According to DFT-HSE06, B on Si's site next to Mg on Si's site in 4H-SiC (space group P63mc) (4H polytype, charge 0, spin 3/2, on the quasi-cubic site of Si and the quasi-cubic site of Si, about C1 symmetry, nucleus: Si with 4 C at 1.85 to 1.88 Å, 5.08 Å from the atom with the most spin) (remark: the ground state is unsure; the isotropic part lacks core polarization) has an eigenvalue of A(²⁹Si) closest to zero of 9.42 MHz, a median-magnitude eigenvalue of A(²⁹Si) of 10.2 MHz and a largest-magnitude principal component of A(²⁹Si) of 10.7 MHz.
According to DFT-HSE06, a defect pair of interstitial vanadium and a substitutional Au atom in elemental silicon-I (charge +1, spin 1/2, about C2v symmetry, nucleus: Si with 3 Si at 2.33 to 2.36 Å and 1 Au at 2.40 Å, 4.65 Å from the atom with the most spin, mean of 2 alike) (remark: the ground state is unsure; may be spin-contaminated; rough, as it's sensitive to the k-mesh; the isotropic part lacks core polarization) has an eigenvalue of A(²⁹Si) closest to zero of 63.9 MHz, a median-magnitude eigenvalue of A(²⁹Si) of 66.2 MHz and a largest-magnitude principal component of A(²⁹Si) of 132 MHz.